Calculated properties

compound	space group	functional	remark	formation enthalpy [eV atom⁻¹]
LiMnI4 (lithium manganese iodide)	P2/m	r²SCAN+rVV10	-	-1.10
LuZnSn2	P4/nmm	r²SCAN+D3(BJ)	doubtful: it includes the strain energy of another functional's geometry	-0.42
intermetallic CoAg2CuSn4	P3m1	DFT (r2SCAN)	-	0.10
AuCu2Ag	P4/mmm	DFT (r2SCAN)	-	0.00
intermetallic Mn3PdNi4	I4/mmm	DFT-PBEsol	-	-0.01
SiGeO4	P21	DFT (LDA)	doubtful: it includes the strain energy of another functional's geometry	-2.47
intermetallic FeCo2Ni5	Cmmm	DFT-PBEsol	-	-0.01
Nb2WVS8 (niobium tungsten vanadium sulfide)	Pmm2	r²SCAN+D3(BJ)	-	-1.16
intermetallic Ta4Nb3	I4/mmm	DFT-PBEsol	-	0.00
CaTiF5 (calcium titanium fluoride)	C2/c	hybrid DFT (HSE06)	-	-3.86
BaCd3O4 (barium cadmium oxide)	Cmmm	DFT-PBEsol	-	-1.29
Rb2TcF6 (rubidium technetium fluoride)	P-3m1	DFT (LDA)	doubtful: it includes the strain energy of another functional's geometry	-2.77
BaCu4P2 (barium copper phosphide)	R-3m	BEEF-vdW	doubtful: it includes the strain energy of another functional's geometry	-0.37
Hf3Sn	Cmcm	BEEF-vdW	-	-0.21
intermetallic Mg5RhZn	P4/mmm	DFT-PBEsol	-	-0.14
Ti2AuNiCu2In2	P-4m2	optPBE-vdW	-	-0.22